With DFT (PBE), we obtain for the neutral Va_Bi defect (next to 2 Se and 4 Te) in Bi2Sb2Te5Se (space group P1) (30 atoms per supercell, pure elements as reference) a formation energy of 1.9 eV. Calculations on a neutral Si vacancy (site 3 of 3) in GeSi7 (space group R3) (32-atom cell, Si-rich) with vdW-DF-C09 (remark: doubtful: it includes the strain energy of another functional's geometry) yield a formation energy of 1.3 eV. Calculations on a neutral As-on-P antisite in Ga3As2P (space group I-4m2) (30-atom cell, from the pure elements) with PET-OMAD-S (machine-learned potential) yield a formation energy of 0.2 eV. With PBEsol+D3(BJ), we obtain for a neutral Au interstitial in KAuCl4 (space group P21/c) (24-atom cell, from the pure elements) (remark: doubtful: it includes the strain energy of another functional's geometry) a formation energy of 1.0 eV.